Crystal & Symmetry & System & Method & Remark & Result \\
\hline
Y$_{2}$SH$_{4}$ & No. 166 & - & HSE06 & - & electron effective mass m* 0.49 m0 \\
CdPtAl$_{5}$ & No. 123 & - & MACE-MPA-0 (machine-learned potential) & - & lowest optical-branch frequency at the BZ center (negative for an imaginary mode) 61.23 cm^-1 \\
AuAsS$_{2}$ & No. 2 & - & r2SCAN & - & electron effective mass m* 0.42 m0 \\
W6B3C & Amm2 & - & vdW-DF & - & formation enthalpy -0.03 eV per atom \\
Lu$_{2}$PtAl & No. 38 & - & HSE06 & - & theoretical band gap 0.00 eV \\
O3-NaCoO$_{2}$ & - & - & PET-MAD-S 1.6+D3(BJ) (machine-learned potential) & - & V/N 9.2 A^3/atom \\
ordered Cd$_{0.5}$Zn$_{0.5}$Au & No. 123 & - & rMS-RPBEl & - & formation enthalpy -0.16 eV per atom \\
ordered Mg$_{0.5}$Cd$_{0.25}$Zn$_{0.25}$Se$_{0.75}$S$_{0.25}$ & No. 8 & - & PET-OMAD-S (machine-learned potential) & - & formation enthalpy -0.95 eV per atom \\
GeSi$_{2}$ & No. 141 & at 0.5 GPa & HSE06 & - & theoretical band gap 1.07 eV \\
Au$_{2}$CdSiSe$_{3}$Te & No. 8 & - & HSE06 & - & volumetric mass density 7.012 g/cm³; average nearest-neighbor distance 2.434 Å; a-axis lattice constant 8.581 Å; lattice parameter b 8.405 Å; unit cell dimension c 7.232 Å; angle β between the conventional lattice vectors a and c 125.3 degrees \\
AlGaSnI$_{6}$ & No. 146 & - & LDA & without LO-TO splitting & top zone-centre optical mode 384 cm^-1 \\
Rb$_{2}$Au$_{2}$HfS$_{4}$ & No. 21 & - & PET-OMat-S (machine-learned potential) & without LO-TO splitting & top zone-centre optical mode 353 cm^-1 \\
V$_{3}$MoW & No. 63 & - & vdW-DF-cx & doubtful: it includes the strain energy of another functional's geometry & V$_{3}$W$_{2}$–V$_{3}$Mo$_{2}$ mixing energy (I4/mmm endmembers as reference) 2.947 meV atom⁻¹ \\
ordered Si$_{0.5}$Ge$_{0.5}$ & No. 187 & +0.5% biaxial strain in the (0001) plane & PBE0-1/3 & - & theoretical smallest direct gap 2.211 eV \\
YPtPdIn & No. 216 & - & HSE06 & - & formation enthalpy -1.07 eV per atom \\
BaAuPb3 & I4mm & on the lattice of BaAuIn3 & PBEsol & without LO-TO splitting & top zone-centre optical mode 162 cm^-1 \\
CaClI & No. 12 & +3% uniaxial strain along [001] & G0W0+BSE & doubtful: the step to a band edge, which was taken from another method's bands, may not hold here & spectral position of the lowest-energy bright exciton 5.583 eV \\
Sc$_{5}$YO$_{9}$ & No. 157 & - & r²SCAN+D3(BJ) & - & V/N 11.3 A^3/atom \\
Pt$_{3}$Cu$_{2}$ & No. 164 & - & PBEsol & - & formation enthalpy -0.11 eV per atom \\
HfW & No. 227 & - & r2SCAN & - & V/N 18.1 A^3/atom \\
LaRhAu2 & I4/mmm & - & mBEEF & - & formation enthalpy -0.64 eV per atom \\
Ba$_{2}$Cu & No. 12 & - & PBEsol & - & DOS near E$_{F}$ (about ±0.4 eV) 0.930 states/eV per atom \\
NiAg$_{7}$ & No. 225 & - & r2SCAN & - & e-ph coupling constant 0.095; electronic MFP λ$_{e}$ (T = 300 K) 45.75 nm \\
Si$_{4}$C$_{3}$Ge & No. 25 & +1% biaxial strain in the (001) plane & PBEsol & - & V/N 12.4 A^3/atom \\